Relaxed structures from a DFT study of interstitial H at the Zn core of the 30° Shockley partial in ZnTe (F-43m)

They can include metastable forms and reference structures, such as a clean host or a free molecule. Learned potentials proposed many of the starting structures, and made any amorphous part.

The defect in the dipole's cell (HTe288Zn288, charge -2, net moment 1 μB), relaxed in r2SCAN:
577
Lattice="23.1802 -21.2111 1.0321 21.8721 21.2111 -1.1864 0 0 17.2967" pbc="T T T"
Te 11.875 10.118 -0.57
Zn 29.392 11.075 -0.531
Te 29.389 13.699 -0.491
Te 16.928 6.586 -0.392
Te 24.456 6.619 -0.363
Zn 19.425 7.472 -0.357
Zn 26.94 7.515 -0.432
Te 19.411 10.125 -0.38
Te 26.91 10.156 -0.439
Zn 14.385 10.988 -0.446
Zn 21.909 11.017 -0.379
Te 14.417 13.649 -0.425
Zn 16.927 14.532 -0.352
Zn 24.42 14.567 -0.382
Zn 24.53 3.974 -0.291
Te 21.922 13.665 -0.347
Te 24.46 17.21 -0.303
Zn 19.504 18.089 -0.246
Zn 22.23 0.437 -0.089
Zn 14.731 0.345 -0.006
Zn 19.899 -3.096 0.101
Zn 27.45 -3.089 0.123
Te 17.425 -3.984 0.168
Te 32.586 -3.89 0.244
Te 15.006 -7.519 0.355
Zn 32.572 -6.573 0.359
Zn 12.472 -3.079 0.354
Zn 10.016 -6.628 0.591
Te 9.999 -4.021 0.643
Zn 35.127 -3.126 0.678
Te 40.172 -4.026 0.772
Zn 5.089 -3.085 0.814
Te 42.854 -0.466 0.927
Te 5.183 -0.437 0.935
Te 35.393 -0.459 1.037
Zn 40.396 0.446 1.005
Zn 2.737 0.461 1.041
Te 40.553 3.095 1.206
Zn 5.514 3.979 1.281
Zn 35.694 4.075 1.364
Te 35.672 6.698 1.418
Zn 8.106 7.476 1.481
Zn 33.186 0.727 1.553
Te 10.687 2.976 1.564
Te 33.181 3.286 1.587
Zn 30.664 7.579 1.598
Te 30.649 10.204 1.613
Zn 13.169 3.903 1.716
Te 13.151 6.576 1.67
Te 28.197 6.643 1.726
Te 15.65 10.118 1.728
Zn 25.659 11.038 1.731
Zn 28.154 14.587 1.686
Zn 28.246 4.003 1.792
Te 20.7 6.606 1.813
Zn 15.653 7.456 1.757
Zn 23.191 7.494 1.798
Te 23.166 10.141 1.78
Zn 18.152 11.001 1.78
Te 18.175 13.655 1.811
Te 25.661 13.679 1.767
Zn 20.678 14.547 1.823
Te 18.284 3.072 1.87
Te 25.787 3.086 1.878
Zn 20.768 3.957 1.888
Te 20.731 17.196 1.906
Zn 23.236 18.106 1.875
Te 30.96 -0.438 2.029
Zn 11.169 0.303 1.981
Zn 25.983 0.443 2.04
Te 23.508 -0.45 2.078
Zn 18.493 0.429 2.085
Te 16.046 -0.472 2.162
Te 26.152 -18.099 2.291
Zn 21.179 -17.214 2.328
Te 21.175 -3.977 2.27
Te 28.742 -3.957 2.32
Zn 16.165 -3.107 2.334
Zn 23.661 -3.094 2.25
Te 21.251 -14.566 2.399
Te 28.753 -14.571 2.405
Zn 23.755 -13.679 2.378
Te 23.777 -11.026 2.398
Zn 18.778 -10.144 2.436
Zn 26.283 -10.147 2.414
Te 18.751 -7.504 2.411
Te 26.274 -7.492 2.375
Zn 21.239 -6.621 2.359
Zn 28.782 -6.618 2.425
Zn 31.264 -3.097 2.373
Zn 16.297 -13.659 2.489
Te 31.301 -11.06 2.501
Te 16.287 -11.026 2.518
Zn 13.754 -6.649 2.532
Te 13.714 -4.031 2.483
Zn 33.808 -10.173 2.606
Te 33.822 -7.495 2.551
Zn 11.28 -10.15 2.681
Te 11.265 -7.528 2.724
Zn 36.343 -6.656 2.759
Te 36.394 -3.997 2.849
Zn 8.807 -3.098 2.849
Zn 38.925 -3.124 2.936
Te 6.304 -3.994 2.95
Te 8.861 -0.473 3.085
Te 39.12 -0.469 3.136
Zn 6.441 0.485 3.089
Zn 44.079 0.451 3.108
Te 1.487 -0.449 3.191
Zn 36.667 0.467 3.255
Te 6.776 3.114 3.446
Zn 39.326 3.998 3.383
Te 36.836 3.115 3.51
Zn 9.366 3.926 3.638
Zn 34.419 7.567 3.604
Te 9.352 6.596 3.668
Te 31.916 6.731 3.747
Zn 31.909 4.11 3.791
Zn 11.873 7.449 3.813
Te 11.88 10.13 3.758
Zn 29.394 11.073 3.789
Te 29.389 13.699 3.833
Te 14.507 3.052 3.934
Te 16.934 6.594 3.936
Zn 26.938 7.519 3.894
Te 19.414 10.127 3.945
Te 26.91 10.159 3.884
Zn 14.387 11.004 3.88
Zn 21.912 11.017 3.946
Te 14.413 13.667 3.898
Zn 24.422 14.566 3.941
Te 29.489 3.119 3.955
Zn 16.996 3.939 4.016
Zn 24.523 3.973 4.033
Te 24.455 6.618 3.959
Zn 19.431 7.475 3.971
Te 21.924 13.665 3.977
Zn 16.924 14.541 3.973
Te 24.462 17.209 4.017
Te 22.047 3.08 4.063
Zn 19.495 18.092 4.078
Te 27.23 -0.446 4.224
Zn 22.23 0.437 4.219
Zn 29.696 0.489 4.189
Te 12.354 -0.497 4.309
Te 19.768 -0.457 4.255
Zn 14.787 0.424 4.314
Te 24.936 -3.973 4.43
Zn 19.904 -3.099 4.423
Te 22.404 -18.109 4.481
Zn 24.92 -17.213 4.463
Te 24.997 -14.56 4.537
Te 22.5 -7.502 4.526
Zn 24.997 -6.622 4.525
Te 17.433 -3.992 4.495
Zn 27.434 -3.09 4.454
Te 17.515 -14.568 4.639
Zn 20.009 -13.68 4.57
Zn 27.516 -13.688 4.57
Te 20.022 -11.033 4.593
Te 27.54 -11.027 4.583
Zn 22.519 -10.15 4.559
Te 30.062 -7.49 4.604
Zn 17.489 -6.628 4.577
Te 32.596 -3.891 4.593
Zn 12.455 -3.107 4.636
Zn 15.032 -10.155 4.694
Zn 30.058 -10.163 4.657
Te 15.01 -7.527 4.684
Zn 32.568 -6.567 4.687
Te 12.535 -11.017 4.827
Zn 10.021 -6.646 4.91
Te 10.002 -4.032 4.982
Zn 35.151 -3.047 5.011
Te 40.161 -4.017 5.096
Zn 5.092 -3.087 5.132
Te 5.193 -0.439 5.243
Te 42.817 -0.462 5.253
Te 35.283 -0.414 5.318
Zn 40.342 0.436 5.333
Zn 10.046 0.305 5.407
Zn 2.747 0.462 5.356
Te 40.541 3.088 5.528
Zn 5.531 3.974 5.621
Zn 35.617 4.069 5.701
Te 35.665 6.694 5.743
Te 10.585 2.97 5.806
Zn 8.116 7.458 5.84
Te 33.153 3.219 5.901
Zn 30.658 7.589 5.923
Te 30.647 10.213 5.938
Zn 13.134 3.822 6.05
Te 13.126 6.525 5.995
Te 28.192 6.645 6.05
Te 15.641 10.102 6.048
Zn 28.146 14.58 6.012
Zn 28.241 4.004 6.122
Te 20.705 6.604 6.138
Zn 15.628 7.433 6.082
Zn 23.196 7.491 6.124
Te 23.166 10.137 6.105
Zn 18.145 10.993 6.103
Zn 25.658 11.033 6.058
Te 18.174 13.649 6.13
Te 25.656 13.672 6.092
Zn 20.677 14.545 6.145
Te 18.294 3.07 6.2
Te 25.777 3.088 6.202
Zn 20.776 3.955 6.217
Te 20.734 17.195 6.224
Zn 23.24 18.105 6.196
Te 30.951 -0.421 6.349
Te 23.473 -0.456 6.401
Zn 18.504 0.426 6.403
Zn 25.935 0.444 6.353
Te 16.054 -0.465 6.478
Te 26.164 -18.1 6.616
Te 21.167 -3.982 6.597
Te 28.724 -3.967 6.642
Zn 16.154 -3.106 6.644
Zn 23.652 -3.1 6.575
Zn 21.167 -17.219 6.651
Te 21.244 -14.57 6.723
Te 28.759 -14.576 6.737
Zn 23.748 -13.683 6.701
Te 23.771 -11.031 6.721
Zn 26.276 -10.153 6.737
Te 18.747 -7.508 6.739
Te 26.266 -7.499 6.697
Zn 21.234 -6.626 6.685
Zn 28.772 -6.622 6.745
Zn 31.222 -3.05 6.68
Zn 16.287 -13.664 6.816
Te 31.304 -11.071 6.837
Te 16.284 -11.03 6.845
Zn 18.774 -10.147 6.762
Zn 13.751 -6.631 6.847
Te 13.7 -4.014 6.799
Zn 33.306 0.714 6.833
Zn 33.806 -10.171 6.932
Te 33.821 -7.496 6.875
Zn 11.28 -10.144 7.009
Te 11.266 -7.522 7.053
Zn 36.338 -6.64 7.086
Te 36.386 -3.981 7.179
Zn 8.767 -3.061 7.153
Te 6.287 -4.006 7.274
Zn 38.916 -3.111 7.263
Zn 6.481 0.396 7.412
Zn 44.084 0.449 7.415
Te 8.874 -0.506 7.544
Te 39.058 -0.458 7.471
Te 1.495 -0.449 7.505
Zn 36.555 0.446 7.511
Zn 39.304 3.985 7.7
Te 6.762 3.061 7.784
Te 36.816 3.092 7.818
Zn 34.414 7.563 7.926
Zn 9.352 3.795 7.984
Zn 31.912 4.129 8.029
Te 9.361 6.515 8.01
Te 31.905 6.746 8.073
Zn 11.861 7.436 8.131
Te 11.876 10.119 8.079
Zn 29.392 11.074 8.117
Zn 26.941 7.515 8.223
Te 26.911 10.156 8.212
Zn 14.384 10.996 8.198
Te 14.415 13.659 8.213
Te 29.39 13.699 8.157
Te 14.492 3.012 8.261
Te 29.49 3.113 8.27
Zn 16.97 3.926 8.332
Te 16.93 6.585 8.255
Te 24.457 6.616 8.288
Zn 19.427 7.47 8.292
Te 19.413 10.124 8.267
Zn 21.911 11.016 8.27
Te 21.923 13.664 8.3
Zn 16.925 14.537 8.291
Zn 24.421 14.566 8.266
Te 24.461 17.209 8.344
Zn 29.595 0.46 8.405
Te 22.052 3.078 8.394
Zn 24.53 3.97 8.366
Zn 19.5 18.092 8.396
Te 12.339 -0.55 8.505
Te 27.156 -0.459 8.54
Te 19.761 -0.456 8.588
Zn 14.735 0.345 8.643
Zn 22.226 0.435 8.557
Zn 19.896 -3.099 8.749
Te 22.403 -18.111 8.8
Zn 24.917 -17.215 8.781
Zn 24.991 -6.632 8.849
Te 17.423 -3.986 8.816
Te 24.923 -3.984 8.755
Zn 27.419 -3.099 8.772
Te 24.993 -14.561 8.858
Zn 20.001 -13.688 8.894
Zn 27.51 -13.685 8.891
Te 20.018 -11.04 8.918
Te 27.537 -11.025 8.905
Zn 22.515 -10.157 8.883
Te 22.494 -7.509 8.851
Te 30.059 -7.485 8.925
Zn 17.484 -6.623 8.902
Te 32.583 -3.892 8.896
Te 17.507 -14.578 8.961
Zn 30.053 -10.151 8.976
Zn 15.029 -10.149 9.017
Te 15.004 -7.519 9.004
Zn 32.568 -6.567 9.007
Zn 12.474 -3.079 9.002
Te 12.535 -11.019 9.152
Zn 10.017 -6.628 9.239
Te 10.001 -4.021 9.292
Zn 35.118 -3.062 9.34
Te 40.169 -4.021 9.408
Zn 5.09 -3.086 9.462
Te 42.83 -0.462 9.561
Te 5.183 -0.438 9.582
Zn 40.36 0.442 9.616
Te 35.318 -0.42 9.735
Zn 2.736 0.46 9.684
Te 40.539 3.09 9.843
Zn 5.514 3.978 9.929
Zn 35.638 4.046 10.008
Te 35.664 6.68 10.065
Zn 8.106 7.476 10.13
Te 10.688 2.976 10.213
Te 33.134 3.29 10.191
Te 13.151 6.576 10.318
Zn 30.655 7.59 10.251
Te 30.646 10.214 10.266
Zn 28.155 14.586 10.336
Zn 13.17 3.902 10.364
Zn 28.266 3.989 10.446
Te 28.196 6.636 10.379
Zn 15.653 7.456 10.403
Zn 23.194 7.493 10.448
Te 15.65 10.118 10.37
Te 23.167 10.14 10.429
Zn 18.152 11.002 10.426
Zn 25.66 11.038 10.382
Te 25.661 13.679 10.416
Te 18.286 3.071 10.521
Te 25.793 3.088 10.535
Zn 20.77 3.955 10.541
Te 20.702 6.605 10.462
Te 18.175 13.656 10.454
Zn 20.678 14.549 10.468
Te 20.73 17.198 10.548
Zn 23.235 18.107 10.52
Te 30.819 -0.469 10.58
Zn 11.17 0.303 10.629
Zn 33.121 0.723 10.625
Te 23.483 -0.455 10.738
Zn 18.498 0.428 10.738
Zn 25.948 0.445 10.705
Te 16.049 -0.471 10.813
Te 26.153 -18.1 10.939
Te 21.167 -3.982 10.92
Zn 23.651 -3.099 10.902
Zn 21.165 -17.219 10.971
Te 21.244 -14.571 11.045
Zn 23.749 -13.685 11.025
Te 23.77 -11.033 11.046
Te 26.262 -7.504 11.023
Zn 21.234 -6.626 11.009
Te 28.713 -3.98 10.965
Zn 16.166 -3.107 10.984
Zn 31.216 -3.075 10.984
Te 28.753 -14.571 11.054
Zn 16.283 -13.667 11.136
Te 31.302 -11.061 11.15
Zn 26.276 -10.157 11.062
Zn 18.772 -10.149 11.085
Te 18.746 -7.509 11.06
Zn 28.769 -6.633 11.071
Te 13.715 -4.03 11.133
Te 16.282 -11.032 11.166
Te 33.825 -7.495 11.196
Zn 13.754 -6.648 11.181
Zn 33.808 -10.173 11.253
Zn 11.279 -10.147 11.331
Te 11.266 -7.526 11.374
Zn 36.347 -6.656 11.403
Te 36.407 -3.999 11.483
Zn 8.807 -3.098 11.498
Te 6.304 -3.995 11.599
Zn 38.938 -3.126 11.581
Te 8.86 -0.473 11.732
Zn 6.44 0.485 11.736
Zn 44.073 0.451 11.738
Te 39.154 -0.476 11.784
Te 1.483 -0.448 11.832
Zn 36.686 0.4 11.886
Zn 39.309 3.987 12.021
Te 6.776 3.114 12.095
Te 36.829 3.075 12.136
Zn 34.421 7.567 12.243
H 33.172 0.749 12.299
Zn 9.365 3.925 12.286
Te 9.352 6.595 12.316
Zn 31.952 4.135 12.401
Te 31.913 6.75 12.399
Te 11.88 10.128 12.406
Zn 29.393 11.073 12.444
Zn 11.872 7.448 12.46
Zn 26.942 7.516 12.543
Te 26.911 10.157 12.536
Zn 14.389 10.997 12.525
Te 14.418 13.658 12.54
Te 29.389 13.699 12.485
Te 14.506 3.052 12.582
Te 29.53 3.097 12.598
Te 16.933 6.595 12.583
Te 24.457 6.618 12.612
Zn 19.43 7.476 12.618
Te 19.413 10.128 12.592
Zn 21.911 11.019 12.593
Te 21.922 13.667 12.624
Zn 16.928 14.535 12.62
Zn 24.421 14.568 12.589
Te 22.052 3.08 12.717
Zn 16.995 3.939 12.664
Zn 24.53 3.972 12.686
Te 24.46 17.211 12.664
Zn 19.502 18.091 12.725
Zn 29.68 0.436 12.784
Te 19.771 -0.456 12.913
Te 27.211 -0.449 12.883
Zn 22.234 0.438 12.888
Te 12.354 -0.497 12.958
Zn 14.787 0.424 12.963
Te 22.401 -18.109 13.122
Zn 24.917 -17.214 13.108
Te 17.434 -3.992 13.145
Te 24.932 -3.977 13.08
Zn 19.905 -3.098 13.076
Zn 27.428 -3.091 13.099
Te 24.996 -14.56 13.184
Zn 20.005 -13.685 13.216
Zn 27.516 -13.688 13.218
Te 20.02 -11.037 13.241
Te 27.541 -11.027 13.231
Zn 22.517 -10.152 13.207
Te 22.498 -7.504 13.176
Te 30.066 -7.487 13.249
Zn 17.49 -6.628 13.226
Zn 24.995 -6.625 13.174
Te 32.601 -3.88 13.209
Te 17.511 -14.576 13.282
Zn 15.034 -10.153 13.341
Zn 30.06 -10.161 13.305
Te 15.012 -7.526 13.333
Zn 32.573 -6.562 13.327
Zn 12.455 -3.106 13.284
Te 12.538 -11.016 13.475
Zn 10.021 -6.645 13.559
Te 10.002 -4.031 13.631
Te 40.17 -4.023 13.742
Zn 35.161 -3.113 13.653
Zn 5.09 -3.087 13.779
Te 42.843 -0.464 13.899
Te 5.189 -0.439 13.889
Zn 33.219 0.73 13.937
Zn 40.378 0.442 13.967
Zn 2.743 0.463 13.999
Te 35.508 -0.492 14.084
Zn 10.044 0.304 14.055
Te 40.545 3.092 14.167
Zn 5.529 3.974 14.269
Zn 35.676 4.072 14.313
Te 35.678 6.696 14.384
Te 10.584 2.97 14.455
Te 33.192 3.267 14.549
Zn 8.115 7.458 14.488
Te 13.125 6.525 14.643
Zn 30.662 7.585 14.577
Te 30.649 10.209 14.593
Zn 13.133 3.821 14.697
Zn 28.265 3.992 14.738
Te 28.199 6.638 14.699
Zn 15.627 7.432 14.73
Te 15.641 10.1 14.696
Zn 25.657 11.034 14.705
Te 25.654 13.674 14.74
Zn 28.144 14.582 14.662
Te 18.292 3.072 14.849
Te 20.703 6.606 14.786
Zn 23.194 7.494 14.771
Te 23.164 10.14 14.753
Zn 18.145 10.991 14.752
Te 18.174 13.647 14.78
Zn 20.677 14.545 14.794
Zn 23.241 18.106 14.845
Te 25.796 3.089 14.855
Zn 20.775 3.957 14.865
Te 20.735 17.195 14.875
Te 31.051 -0.391 14.956
Zn 25.969 0.446 15.03
Te 16.053 -0.465 15.128
Te 23.499 -0.45 15.066
Zn 18.501 0.428 15.055
Te 21.175 -3.977 15.248
Zn 23.66 -3.094 15.228
Te 26.161 -18.099 15.262
Zn 21.171 -17.216 15.295
Zn 23.752 -13.678 15.348
Te 26.277 -7.488 15.344
Zn 21.239 -6.621 15.335
Te 28.75 -3.948 15.282
Zn 16.154 -3.105 15.294
Zn 31.255 -3.034 15.301
Te 21.248 -14.567 15.369
Te 28.758 -14.575 15.385
Te 23.776 -11.026 15.368
Zn 18.779 -10.144 15.41
Zn 26.282 -10.144 15.384
Te 18.751 -7.504 15.388
Zn 28.785 -6.608 15.389
Te 13.7 -4.014 15.448
Zn 16.299 -13.659 15.458
Te 31.304 -11.071 15.486
Te 16.289 -11.027 15.492
Te 33.823 -7.495 15.52
Zn 13.752 -6.631 15.495
Zn 33.806 -10.172 15.579
Zn 11.281 -10.144 15.655
Te 11.266 -7.522 15.702
Zn 36.349 -6.675 15.736
Te 36.408 -4.019 15.825
Zn 8.766 -3.06 15.802
Te 6.285 -4.005 15.923
Zn 38.934 -3.129 15.914
Te 39.152 -0.473 16.133
Zn 6.477 0.396 16.059
Zn 44.093 0.452 16.068
Te 8.871 -0.506 16.192
Te 1.502 -0.449 16.156
Zn 36.716 0.489 16.227
Te 6.76 3.061 16.431
Zn 39.346 4.002 16.352
Te 36.853 3.124 16.465
Zn 9.35 3.794 16.632
Zn 34.427 7.563 16.565
Zn 31.922 4.098 16.713
Te 9.36 6.515 16.658
Te 31.925 6.719 16.719
Zn 11.86 7.436 16.779
Te 14.489 3.013 16.909
Te 29.503 3.122 16.925
Te 22.053 3.081 17.04
Zn 16.967 3.927 16.979
Zn 29.733 0.493 17.09
Te 12.335 -0.551 17.153
Te 19.764 -0.453 17.236
Te 27.269 -0.441 17.193
Te 22.404 -18.107 17.447
Zn 24.919 -17.213 17.428
Te 24.95 -3.968 17.403
Te 24.995 -14.559 17.506
Zn 20.015 -13.677 17.542
Zn 27.511 -13.682 17.539
Zn 22.524 -10.146 17.532
Te 22.507 -7.498 17.499
Zn 17.486 -6.621 17.55
Zn 25.005 -6.618 17.497
Te 17.521 -14.565 17.609
Te 20.028 -11.031 17.566
Te 27.539 -11.021 17.553
Zn 30.054 -10.148 17.624
Te 30.062 -7.478 17.572
Zn 15.033 -10.148 17.663
Te 12.537 -11.02 17.797
